Calculated properties

Crystal, Method, Result
"B for Si in plane 3 (site 2, with 4 Si as neighbours) at a contact of amorphous Ti0.50Si0.50 on Si, sample 10", "r²SCAN (VASP, relaxed)", segregation energy with respect to a bulk site -0.3 eV; shift in the Schottky barrier for electrons 0.580 eV; dopant-induced volume change -9.72 Å³
"Ga for Si in plane 5 (site 2, with 4 Si as neighbours) at a contact of amorphous Ti0.50Si0.50 on Si, sample 1", "r²SCAN (VASP, relaxed, k points: 4)", segregation energy with respect to a bulk site -0.58 eV; shift in the Schottky barrier for electrons 0.795 eV; dopant-induced volume change 0.842 Å³
"S substituting for Si in the film (site 8, 5 Ti and 4 Si neighbors) of the amorphous Ti0.50Si0.50/Si contact (wide sample 10)", "r²SCAN (VASP, relaxed)", segregation energy with respect to a bulk site -1.55 eV; shift in the Schottky barrier for electrons 0.005 eV; dopant-induced volume change 1.17 Å³
"sample 4 of the contact of amorphous Mo0.33Si0.67 on silicon with Si replaced by As at plane 2, site 1 (4 Si neighbours)", HSE06 with spin–orbit coupling, segregation energy with respect to a bulk site -0.89 eV; shift in the Schottky barrier for electrons -0.372 eV
"substitutional gallium impurity at the a-Ti0.33(Si,Ge)0.67-on-Si0.5Ge0.5 contact (sample 3, atomic plane 2, Si site 1, first shell of 2 Ge and 2 Si)", HSE06 with spin–orbit coupling, segregation energy with respect to a bulk site -0.24 eV; shift in the Schottky barrier for electrons 0.497 eV
"a-Ti0.50Ge0.50/Ge contact sample #3 with Ge-site B in the film (site #5, neighbors 5 × Ti, 3 × Ge)", "r²SCAN (VASP, unrelaxed, k points: 2)", segregation energy with respect to a bulk site -0.1 eV; shift in the Schottky barrier for electrons 0.036 eV
"As for Si in plane 4 (site 1, with 4 Si as neighbours) at a contact of amorphous Ti0.33Si0.67 on Si, sample 3", "r²SCAN (VASP, unrelaxed)", segregation energy with respect to a bulk site -0.26 eV; shift in the Schottky barrier for electrons -0.905 eV
"substitutional C on Ge site 5 of plane 2, with 3 Ge and 1 Si nearest neighbors, in wide sample 9 of an amorphous Ti0.50(Si,Ge)0.50 contact to Si0.5Ge0.5", "r²SCAN (VASP, relaxed)", segregation energy with respect to a bulk site 0.37 eV; shift in the Schottky barrier for electrons 0.026 eV; dopant-induced volume change -14.4 Å³
"sample 20 of the contact of amorphous Ti0.50Si0.50 on silicon with Si replaced by Se at plane 1, site 1 (4 Si neighbours)", "r²SCAN (VASP, unrelaxed)", segregation energy with respect to a bulk site -0.86 eV; shift in the Schottky barrier for electrons -0.460 eV
"substitutional Se on Ge site 5 of plane 4, with 1 Ge and 3 Si nearest neighbors, in wide sample 3 of an amorphous Ti0.50(Si,Ge)0.50 contact to Si0.5Ge0.5", HSE06 with spin–orbit coupling, segregation energy with respect to a bulk site -1.42 eV; shift in the Schottky barrier for electrons -0.412 eV
"indium incorporated interstitially in an amorphous Mo0.33Si0.67 film contacting Si (site 2 of sample 3, with 1 molybdenum and 7 silicon neighbors)", "r²SCAN (VASP, relaxed, k points: 4, spin orbit: False)", segregation energy with respect to a bulk site -0.98 eV; shift in the Schottky barrier for electrons -0.162 eV; dopant-induced volume change 8.82 Å³
"sample 4 of the contact of amorphous Y0.33Si0.67 on silicon with Si replaced by B at plane 1, site 1 (4 Si neighbours)", "r²SCAN (VASP, relaxed, k points: 4)", segregation energy with respect to a bulk site -0.01 eV; shift in the Schottky barrier for electrons 0.287 eV; dopant-induced volume change -13.3 Å³